Formula  Symmetry  Case  Theory  Remark  Result
Ta2VFe  P4/mmm  (110) surface, 8.7 Å film  DFT-LDA  doubtful  work function φ 4.79 eV
A15 W$_{3}$Si  -  -  GGA-PBEsol  -  volume 14.7 Å³ per atom
TlInF3  C2/m  (010) surface, 8.7 Å film  r²SCAN  -  surface formation energy 0.32 J/m2
KTe$_{3}$O$_{6}$F  R$\bar{3}$  -  HSE  -  computed max. energy gap near E$_{F}$ 4.534 eV; computed energy gap between occupied and unoccupied states 4.534 eV